First-principles data

We ran r2SCAN, quasi-harmonic to first order on rhombohedral NaTi₃N₄ (R3̄m, no. 166) and found that its c-axis CTE at 300 K (r2SCAN) is 11.5 ppm/K.
When rhombohedral InAl(BO₃)₂ (R3̄, no. 148) is calculated with r2SCAN, quasi-harmonic to first order, the c-axis CTE at 300 K (r2SCAN) is 10.4 ppm/K.
When rhombohedral Sr₂Hf₇O₁₆ (R3̄, no. 148) is calculated with r2SCAN, quasi-harmonic to first order, the c-axis CTE at 300 K (r2SCAN) is 6.7 ppm/K.